Task: estimate the LC-ωPBE-D3(BJ)/SMD//B3LYP-D4 with no outer waters result for the aqueous conversion of [In(CH5N)(H2O)5]³⁺ (octahedral, singlet, ligand bound by 1 amine N) to [In(CH5N)(H2O)6]³⁺ (pentagonal bipyramidal, singlet, ligand bound by 1 amine N) (balanced by liquid water; ligand, in any protonation state: methylamine) (remark: not checked against measurements).
Answer: standard Gibbs free energy change at 25 °C 19.3 kJ/mol